Simulation summary

compound & symmetry & functional & result \\
\hline
Sc$_{8}$Zn & I4/mmm & r²SCAN & Sc 3d orbital occupancy per atom 1.9; Sc 3d-band center vs. E$_{F}$ (occupied states) -0.87 eV; Zn 3d orbital occupancy per atom 10; Zn 3d-band center vs. E$_{F}$ (occupied states) -6.71 eV \\
La$_{2}$Ce$_{2}$H$_{9}$ & I4/mmm & r²SCAN & Ce 4f orbital occupancy per atom 1.2; Ce 4f-band center vs. E$_{F}$ (occupied states) -0.28 eV; H 1s orbital occupancy per atom 1.1; H 1s-band center vs. E$_{F}$ (occupied states) -4.32 eV \\
K$_{4}$IBr$_{2}$Cl & Imma & r²SCAN+rVV10 & Cl 3p orbital occupancy per atom 5.8; barycentre of the filled part of the Cl 3p band referenced to the valence band edge E$_{v}$ -1.24 eV \\
FeCuSn$_{4}$ & I4/mcm & r²SCAN & Sn 5p orbital occupancy per atom 2.6; Sn 5p-band center vs. E$_{F}$ (occupied states) -3.68 eV \\
YRu$_{6}$P$_{4}$ & P-6m2 & r²SCAN & Y 4d orbital occupancy per atom 2.2; Y 4d-band center vs. E$_{F}$ (occupied states) -3.20 eV; Ru 4d orbital occupancy per atom 7.3; Ru 4d-band center vs. E$_{F}$ (occupied states) -2.81 eV; P 3p orbital occupancy per atom 3.4; P 3p-band center vs. E$_{F}$ (occupied states) -5.15 eV \\
YPdGa$_{2}$Al & I-4m2 & r²SCAN & Ga 4p orbital occupancy per atom 2.4; Ga 4p-band center vs. E$_{F}$ (occupied states) -2.92 eV; Al 3p orbital occupancy per atom 2.1; Al 3p-band center vs. E$_{F}$ (occupied states) -3.66 eV \\
La$_{2}$FeCo$_{3}$ & Cm & r²SCAN & La 5d orbital occupancy per atom 2.7; La 5d-band center vs. E$_{F}$ (occupied states) -2.41 eV; La 4f orbital occupancy per atom 0.3; La 4f-band center vs. E$_{F}$ (occupied states) -1.59 eV; Fe 3d orbital occupancy per atom 6.6; Fe 3d-band center vs. E$_{F}$ (occupied states) -2.81 eV \\
La2PdPt2 & Immm & r²SCAN & La 5d orbital occupancy per atom 2.1; La 5d-band center vs. E$_{F}$ (occupied states) -2.83 eV; La 4f orbital occupancy per atom 0.2; La 4f-band center vs. E$_{F}$ (occupied states) -2.56 eV; Pd 4d orbital occupancy per atom 9.3; Pd 4d-band center vs. E$_{F}$ (occupied states) -2.86 eV \\